Computed values

At the HSE06 + SOC level, mobile holes (h⁺) in wurtzite gallium(III) phosphide (P6_3mc) shows a highest power factor over relaxation time (with a coefficient of at least 100 microvolt per K, 600 K) of 20 ×10¹⁰ W/(m K² s).

According to HSE06 + SOC, mobile holes (h⁺) in monoclinic aluminium oxide (C2/m) has a Seebeck coefficient at 300 K (doping 1e+18 per cm³) of 742 μV/K, a Seebeck coefficient at 300 K (doping 1e+19 per cm³) of 543 μV/K, a Seebeck coefficient at 300 K (doping 1e+20 per cm³) of 345 μV/K and a Seebeck coefficient at 300 K (doping 1e+21 per cm³) of 143 μV/K.